First-principles data

crystal & system & theory & nearest surface Al distance from adsorbate Cu [Å] & shortest Cu-Cu bond length at the adsorbate/surface interface [Å] & nearest surface Al distance from adsorbate O [Å] & nearest surface Al distance from adsorbate C [Å] & maximum Cu-C bond length within the adsorbate [Å] & maximum O-C bond length within the adsorbate [Å] \\
\hline
Cu(hfac) adsorbed on Al-terminated θ-CuAl2(001) & hfac: hexafluoroacetylacetonate & rev-vdW-DF2 & 2.30 & 2.79 & 1.84 & 2.09 & 2.33 & 1.50 \\